Simulation summary

Calculations on fcc Ir(100) with one adsorbed F atom per cell (118 Å² surface cell) with r²SCAN (remark: not checked against measurements) yield a fraction of reflected electrons that keep their in-plane wavevector of 0.87 and a fraction of electrons reflected into another band of 0.20.
Calculations on RhAl(110) surface, CsCl prototype, beneath a thin SiC film quenched from the melt (areal atomic density of layer 44 nm⁻², 2 samples averaged, 100 Å² periodic surface cell) with r²SCAN (remark: not checked against measurements; a learned potential made the layer; a wider cell would probably scatter more) yield a fraction of reflected electrons that keep their in-plane wavevector of 0.53 and a fraction of electrons reflected into another band of 0.29.
With r²SCAN, we obtain for O-covered bcc W(100) (16.2 O/nm², random deposition followed by annealing) (arithmetic mean, n = 2 samples, simulation cell 161 Å² in area) (remark: not checked against measurements; the bare face reconstructs in this cell) a fraction of reflected electrons that keep their in-plane wavevector of 0.41 and a fraction of electrons reflected into another band of 0.35.
Calculations on hcp Ru(10-10) with an O coverage of 4.3 atoms/nm², randomly deposited and annealed (mean of 2 samples, cut with its top layer 0.78 Å above the next, 92 Å² surface cell) with r²SCAN (remark: not checked against measurements) yield a fraction of reflected electrons that keep their in-plane wavevector of 0.41 and a fraction of electrons reflected into another band of 0.61.